DFT results

SrPbHf2O6 [Amm2] was studied in SevenNet-0 (machine-learned potential), where its volume equals 14.2 Å³ per atom.